According to optB88-vdW, neutral interstitial Cu in manganese(II) fluorosulfate in P-3, no. 147 (cell size N_atoms = 33) has a net spin moment of the cell of 14 μB and a largest spin moment on one atom of 4.499 μB.
At the r²SCAN+D3(BJ) level, a neutral Ti vacancy in TiN3Cl3 in P-1, no. 2 (cell size N_atoms = 28) shows a net spin moment of the cell of 2 μB and a largest spin moment on one atom of 0.385 μB.